Crystal	Space group	Theory	Vibrational free energy (50 K) [meV/atom]	Vibrational free energy (100 K) [meV/atom]	Vibrational free energy (200 K) [meV/atom]	Vibrational free energy (298 K) [meV/atom]	Vibrational free energy (600 K) [meV/atom]	Vibrational free energy (1000 K) [meV/atom]
Ho6Zn23	Fm-3m	DFT-r2SCAN	24	19	-4	-38	-188	-446